Ba3LaO4 (C2/m) by BEEF-vdW (remark: doubtful: it includes the strain energy of another functional's geometry) → formation enthalpy -2.7 eV atom⁻¹